At the HSE06 level, the (O$_{i}$–O$_{i}$) defect complex in bixbyite In$_2$O$_3$ (charge +1, spin 1/2, about C1 symmetry, nucleus: In with 6 O at 2.09 to 2.23 Å, 2.2 Å from the atom with the most spin) shows a quadrupole coupling eQVzz/h of ¹¹⁵In of 222 MHz, a field-gradient asymmetry η of 0.33, a net spin on the atom (in its Voronoi cell) of -0.002 electrons, a net s spin on the atom (in its PAW sphere) of -0.001 electrons and a net p spin on the atom (in its PAW sphere) of -0.003 electrons.